First-principles data

Crystal; Case; Theory; Remark; Result
N dangling bond (backed by three Ga) with Se in place of the N near the interface of Al2O3 on GaN(0001); d = 1.3 Å into GaN, interface 2: N-polar GaN(000-1)/Al2O3; r²SCAN; "one site in one model; shallow levels aren't counted"; q (E_VBM ≤ EF ≤ E_CBM, GaN) 0.00 e
a rearranged form of hydroxylated hexagonal La2O3(0001), with OH, after replacing 5.0 OH per nm² by F; 1.20 nm² cell; r2SCAN+rVV10; -; "highest occupied state of the slab's upper half relative to the vacuum level -5.28 eV; local LUMO energy in the slab's upper half (vacuum level as zero) -1.00 eV"
hydroxylated wurtzite ZnO(0001) (5.6 bridging OH/nm²); inhibitor layer of aniline (bound by aniline + OH* → C6H6N* + H2O), supercell area of 1.44 nm²; HSE06-D3(BJ)//r2SCAN+rVV10; "r2SCAN+rVV10 missed its lab check on layers' densities and losses; the full layer is unfavourable at 200 °C and 100 Pa"; saturated surface coverage, with filling stopped when sites run out or the energy gain per further molecule is more than 0.8 eV below that of the first 4.9 molecules per nm²
gas-phase dissociative electron attachment e⁻ + SnMe2(OH) → SnMe(OH)⁻ + CH3; -; CCSD(T)//ωB97X-D3(BJ); not checked against measurements; Eth (thermochemical, 0 K) 0.60 eV
amorphous SiO2 with 4.1 OH per nm²; reaction O-H* + TiBr4 → O-TiBr3* + HBr, 1.45 nm² cell, gas at 10 Pa; transition-state theory on ωB97M-V//r2SCAN+rVV10; "r2SCAN+rVV10 missed its lab check on sticking probabilities; a higher saddle may lie on the way; a lower path may exist; one patch of a glass that a learned potential made; the adsorbed and transition states count from slightly different forms of the surface; the slab has a lower form"; "Arrhenius activation energy for reaction from the adsorbed state (250 °C) 0.49 eV; log k (base 10, k in s⁻¹) for the surface reaction from the adsorbed state at 250 °C 7.8"
unsupported 8-cation-layer ZrO2 (-101) slab cleaved from the monoclinic P21/c phase; +1.5% in-plane biaxial strain, unpassivated; r2SCAN+rVV10; this method missed its lab check; "Δd_1,2/d_bulk (cation layers counted from the surface, average of both surfaces) -12.6 %; Δd_2,3/d_bulk (cation layers counted from the surface, average of both surfaces) -5.9 %; Δd_3,4/d_bulk (cation layers counted from the surface, average of both surfaces) 1.4 %; Δd_4,5/d_bulk (cation layers counted from the surface, average of both surfaces) -4.3 %"
SiMe2Cl2 adsorbed on amorphous HfO2 with 6.7 OH per nm²; molecular adsorption, coverage 0.84 nm⁻²; r2SCAN+rVV10; "one small patch, and a learned potential made the glass; at best metastable, as a reacted form is lower in r2SCAN+rVV10; a bond of the surface opens"; "Q_Bader(adsorbate), net 0.06 e; ΔE_vac on adsorption 0.32 eV"
the gas-phase oxidative addition Ir(acac) + HCl → IrH(acac)Cl; acac: acetylacetonate; ωB97M-V//ωB97X-D3(BJ); this method missed its lab check on transition metals' reaction enthalpies; "H(products) − H(reactants) at 298 K -246.9 kJ mol⁻¹; Gibbs free energy of the products relative to the reactants at 100 °C and 1 bar -195.4 kJ mol⁻¹; Gibbs free energy of the products relative to the reactants at 200 °C and 1 bar -181.4 kJ mol⁻¹; Gibbs free energy of the products relative to the reactants at 300 °C and 1 bar -167.5 kJ mol⁻¹; Gibbs free energy of the products relative to the reactants at 400 °C and 1 bar -153.7 kJ mol⁻¹"
loss of one H atom from adsorbed N2H4 to the Mo(110) surface, leaving NH2NH* and H*, at a chlorine precoverage of 8.9 atoms per nm²; A = 1.12 nm²; rev-vdW-DF2; "this method missed its lab check on clean surfaces' barriers; the layer rearranges into a higher form than its reference, and a lower one may exist; the barrier may be too high, as the path starts above the reactants' lowest state"; "activation energy from the adsorbed reactant 1.00 eV; activation barrier for the back reaction starting from separately adsorbed products 1.51 eV"
amorphous InGaZnO4 (cooled at 270 K/ps); "In atom (bonded to 5 O; 2.64 Å from the defect) at an O vacancy holding one H (charge +1; as H on metal; the missing O was bonded to 2 In and 2 Zn; nearest metals Zn at 1.8 Å, Zn at 1.8 Å, In at 2.6 Å, In at 2.7 Å and Ga at 2.8 Å)"; r²SCAN; "not checked against measurements; a learned potential made the glass; without the cell's charged background, about 0.2 eV higher per unit of positive charge; with the core hole its sign may differ"; "In 1s XPS binding energy shift (initial-state approximation) referenced to the mean of all In sites in the defect-free film 0.43 eV; In 1s binding energy shift in the initial-state approximation, relative to the same atom without the defect 0.49 eV"
hydrogenated amorphous silicon carbonitride (a-SiCN:H, 21 at.% H, Si46N32C26H28 cell); reaction Si-H + HF → Si-F + H2 of one molecule with one Si-H bond, at one 1.49 Å bond picked as typical, with the attacked Si bonded to H at 1.49, N at 1.87, C at 1.88 and C at 1.98 Å, and the leaving H to 1 Si; PBE0-D3(BJ) on r2SCAN+rVV10 geometries; "the same calculation in r2SCAN+rVV10 missed its lab check on reaction energies; the glass is a bond-switching model; this glass's gap and easiest reactions may be those of defects"; reaction energy ΔE (from the isolated molecule and bare glass, byproduct released as gas, negative if favorable) -1.32 eV
dissociative electron attachment to gas-phase TiCl4(NH3) yielding TiCl3(NH3)⁻ + Cl; -; r2SCAN-D4//ωB97X-D3(BJ); not checked against measurements; Eth (thermochemical, 0 K) 2.43 eV
surface step C2H5* + O* → C2H4* + OH* on the (111) face of rhodium; -; optB88-vdW//rev-vdW-DF2; not checked against measurements; reaction energy E_rxn, non-interacting separate adsorbates -0.02 eV
the reaction Ti(N(CH3)2)2NCl* → Ti(N(CH3)2)2N* + Cl* on N/Ti-terminated TiN(100); -; harmonic transition-state theory on rev-vdW-DF2; this method missed its lab check on barriers; "log10 of the forward rate coefficient in s⁻¹ at 200 °C 4.1; log10 of the forward rate coefficient in s⁻¹ at 300 °C 5.7; log10 of the forward rate coefficient in s⁻¹ at 400 °C 6.8; lg(k_rev/s⁻¹) at 300 °C, site-normalised, unit coverages 9.3"
SiO2/Si(110); "Si atom (bonded to 1 O at 1.67 Å and 3 Si at 2.35 to 2.37 Å; 4.4 Å from the defect's centre; 0.6 Å into the Si from the interface) at interstitial H (charge -1; 4.5 Å into the Si from the interface) in a stack"; PBEsol ΔSCF on HSE06 geometries; "atoms' shifts narrowly missed their lab check; one small model of the interface; the frozen core made Si's shifts 12% too large in test molecules"; "BE(Si 2p) − mean BE(Si 2p inside defect-free Si) 0.44 eV; initial-state contribution to the Si 2p core-level shift relative to the mean line position inside the defect-free Si 0.08 eV; screening contribution to the Si 2p binding-energy shift with respect to the average inside the silicon without the defect 0.36 eV"
amorphous oxide of Ga and Zn in the atomic ratio 1:2; Zn atom (bonded to 4 O at 1.89 to 2.14 Å), undefected host, quenched structure no. 1; LAK on r2SCAN geometries; "such values missed their lab check; a learned potential made the glass"; ⁶⁷Zn NMR quadrupolar coupling parameter C_Q 26.2 MHz